DFT results

Formula & Space group & Case & Theory & Calculated energy band gap [eV] \\
\hline
AsBi$_3$Ca$_2$Mg$_4$ & Cm & +1.2% uniaxial strain parallel to [001] & HSE06@PBE & 1.0 \\